DFT results

HSE06 run on monoclinic HfO2 (P21/c), Al on Hf's site next to Ta on Hf's site, charge -1, spin 1/2, about C1 symmetry, nucleus: Hf with 7 O at 2.05 to 2.29 Å, 3.24 Å from the atom with the most spin finished: net spin on the atom (in its Voronoi cell) = 0.036 electrons, net d spin on the atom (in its PAW sphere) = 0.030 electrons
r²SCAN on HSE06 geometries run on 4H-silicon carbide, defect pair of P incorporated on the Si sublattice and Be incorporated on the Si sublattice, 4H polytype, charge 0, spin 1/2, on the hexagonal site of Si and the quasi-cubic site of Si, about C1 symmetry, nucleus: Si with 4 C at 1.86 to 1.90 Å, 1.86 Å from the atom with the most spin, the 3rd highest in isotropic coupling's size of 3 such finished: net spin on the atom (in its Voronoi cell) = 0.001 electrons